Computed values

| Compound | Symmetry | System | expt. | Theory | Remark | Threshold energy for strong absorption (10 per micrometer) [eV] | Reflectance (589 nm) [%] | Real part of the complex refractive index at 589 nm | Extinction coefficient k at 589 nm | Real part of the complex refractive index at 193 nm | Extinction coefficient k at 193 nm |
|---|---|---|---|---|---|---|---|---|---|---|---|
| orthorhombic RaAg2SiS4 | I222 | - | - | DFT (PBEsol) | - | 2.796 | 24.28 | 2.943 | 0.023 | 2.259 | 1.727 |
| orthorhombic ordered Zr0.5Ti0.5O2 | Pmc21 | - | Zr0.5Ti0.5O2 (Pbcn): refractive index 2.2 (film, at 500 nm) | TASK | - | 4.151 | 13.74 | 2.178 | 0.000 | 2.157 | 0.711 |
| BaMoO4 | C2/c | Ge substituting for Mo, 1 in 4 | - | r2SCAN meta-GGA | - | 4.692 | 9.346 | 1.871 | 0.116 | 2.053 | 0.350 |
| triclinic AgZnGaS3 | P1 | - | - | DFT (PBEsol) | doubtful: it relaxed to a cell whose proportions differ from the given one's by over 8% | 2.653 | 24.38 | 2.931 | 0.226 | 2.488 | 1.865 |
| tetragonal AgLiCdSiS4 | I-4 | - | - | GW (G0W0 from r2SCAN) | - | 4.260 | 15.38 | 2.291 | 0.000 | 2.444 | 1.249 |
| SnC6Si | I-4 | - | - | r2SCAN meta-GGA | - | 3.913 | 25.00 | 3.000 | 0.021 | 3.351 | 2.120 |
| monoclinic ordered Hg0.4Mg0.6Se0.6Te0.4 | Cm | - | - | DFT (PBEsol) | - | 1.916 | 27.96 | 3.135 | 0.556 | 1.929 | 2.072 |
| monoclinic Ag3ScAl2O6 | C2/m | - | - | r2SCAN meta-GGA | - | 3.274 | 18.25 | 2.492 | 0.002 | 1.153 | 1.039 |